Computed values

## ordered Hf<sub>0.5</sub>Zr<sub>0.5</sub>Se<sub>1.25</sub>S<sub>0.75</sub>, two-dimensional structure
PBE results
calculated band gap: 0.47 eV

## YNbO4 [P2/c], N substituting for O (4-fold site), 1 in 16
MACE-MPA-0 (machine-learned potential) results
substitution energy: 4.56 eV

## Tl<sub>4</sub>HF<sub>3</sub>, two-dimensional structure
PET-MAD-S 1.6 (machine-learned potential) results
formation energy: -1.30 eV/atom

## ordered Mg<sub>0.5</sub>Zn<sub>0.5</sub>O [R-3m], (10-10)-oriented surface, 4.4 Å thick layer
PBE results
electron affinity: 3.28 eV